Computed values

According to HSE06 on r2SCAN geometries, an O atom (of a hydroxyl; neighbours Zn at 1.98 Å (which has 4 O), In at 2.15 Å (5 O), In at 2.31 Å (4 O); H at 0.967 Å; 0.97 Å from the defect) at interstitial H (charge -1; as a hydroxyl; nearest metals Zn at 2.5 Å, In at 2.7 Å, In at 2.7 Å, Zn at 3.1 Å and In at 3.3 Å) in low-density a-InGaZnO4 (ρ = 5.24 g/cm³) (remark: such values missed their lab check; a learned potential made the glass; it may ionize in a larger cell; metals trap two of the electrons, and in HSE06 such forms are almost never as stable as charge +1; includes a lasting rearrangement of the glass) has a C_Q (e²qQ/h) of ¹⁷O of -6.70 MHz and a η (EFG) of 0.30.